First-principles data

[r²SCAN+SOC] HgGa2Te2S2 (C2, no. 5): r2SCAN gap with SOC = 1.01 eV
[r²SCAN] Ti2Ta4In3C3 (C2/c, no. 15): Fermi-level DOS including spin-orbit effects = 0.28 per eV per atom
[r²SCAN] BaAu6Sn4 (P-6, no. 174): product of resistivity and electron mean free path along the least favourable axis = 38.1 ×10⁻¹⁶ Ω m²
[r²SCAN] YAg7Al5 (Imm2, no. 44): color coordinate L* = 83, a* = 0.00, CIELAB b* = 1, CIELAB chroma C* = 1
[r²SCAN+rVV10] Ca2LaAgTe4 (P2/m, no. 10): K/G = 2.14, longitudinal wave velocity = 3.68 km s⁻¹, shear-wave speed cs = 1.97 km s⁻¹, mean sound speed = 2.20 km s⁻¹, ΘD = 207 K, κL,min = 0.42 W/(m K)
[r²SCAN+rVV10] HgCdIn2I4 (C2/m, no. 12): principal EFG component Vzz at the Cd site = -2.76 ×10²¹ V/m², ηQ(Cd) = 0.93, principal EFG component Vzz at the In site = 4.14 ×10²¹ V/m², ηQ(In) = 0.41, magnitude of the In quadrupole coupling constant = 77.3 MHz, highest In NQR frequency = 12.7 MHz
[r²SCAN] Ni5ZnAl2 (I4/mmm, no. 139): dNN(Ni–Al) = 2.43 angstrom, smallest nickel–nickel separation d_min = 2.45 angstrom, dNN(Ni–Zn) = 2.45 angstrom
[r²SCAN+SOC] BaNb2O6 (Pbam, no. 55): spin-orbit-induced spin splitting in the valence band = 0.00 meV, coefficient α of the SOC-induced valence-band spin splitting = 0.00 eV Å, conduction band spin-splitting energy = 0.00 meV, CB spin-splitting coefficient α = 0.00 eV Å